First-principles data

- triclinic S4O15I2 (P1), Se_I (site 1 of 2), 16.7% Se doping: rVV10 total spin moment ms of the cell 1 μ_B
- monoclinic Ca2MnAlO5 (Cm), Sn_Al, 1 out of 4: r²SCAN density of electronic states g(E) within roughly 0.4 eV on either side of the Fermi level 0.037 states/eV per atom, spin polarisation in the vicinity of the Fermi level 93.72 %, total spin moment ms of the cell 17 μ_B, maximum site-projected spin moment 3.627 μ_B
- monoclinic Ga3AlSeTe5 (Cm), (010) slab, 6.2 Å thick: r2SCAN+rVV10 valence band maximum below the vacuum level 5.39 eV
- tetragonal W2GaSi3 (P4mm), neutral V_W (next to 4 Ga and 6 Si), 24-atom host supercell: r²SCAN average outward displacement of the defect's nearest neighbors -0.048 angstrom, greatest distance moved by any host atom 0.165 angstrom
- ZrCuAl2 (P4/mmm): r²SCAN lattice parameter a 4.044 angstrom, unit cell dimension c 3.966 angstrom
- tetragonal Ti2CrCoPt2Al2 (P-4m2), neutral Co_Pt (site 1 of 2), 32-atom host supercell: PBEsol (remark: doubtful) density of electronic states g(E) within roughly 0.4 eV on either side of the Fermi level 0.602 states/eV per atom, spin polarisation in the vicinity of the Fermi level 23.09 %, total spin moment ms of the cell 2.946 μ_B, maximum site-projected spin moment 1.144 μ_B
- monoclinic Cu2In2S3Te (C2), Pb_Cu, 1 out of 8: MACE-MPA-0 (machine-learned potential) substitution energy E_sub 0.60 eV
- Al2PBi (I-42d): HSE06 atomic volume 25.4 Å³/atom
- rhombohedral Be6NiZn (R-3m), (11-20) slab, 3.7 Å thick: r2SCAN+rVV10 workfunction 5.00 eV
- hexagonal TaRh2 (P63/mmc), neutral V_Rh (11-fold site), 36-atom host supercell: optPBE-vdW density of electronic states g(E) within roughly 0.4 eV on either side of the Fermi level 0.708 states/eV per atom
- orthorhombic Pd4Cu (Fmmm): PBEsol+DMFT highest long-lived on-site d-electron moment in the paramagnetic (PM) phase 0.119 μ_B, largest instantaneous d-shell magnetic moment 0.710 μ_B, mass enhancement factor 1.179
- orthorhombic calcium orthostannate (Ca2SnO4) (Pbam), Zr_Sn, 1 out of 4: r²SCAN substitution energy E_sub -5.18 eV
- orthorhombic NiTeO4 (Imma), (110) slab, 8.5 Å thick: HSE06 (remark: not the ground state) valence band maximum below the vacuum level 6.95 eV
- hexagonal Zr3In (P63/mmc), Tl_In (site 2 of 2), 1 out of 8: r²SCAN density of electronic states g(E) within roughly 0.4 eV on either side of the Fermi level 0.890 states/eV per atom
- Mg3Hf2TiN6, (100) surface slab, roughly 13 angstroms thick, using the ordered phase's crystallographic axes, outermost magnesium atoms replaced by zinc: HSE06 valence band maximum below the vacuum level 4.65 eV
- rhombohedral MgPSe3 (R-3), two-dimensional crystal, 1L: MVS valence band maximum below the vacuum level 6.51 eV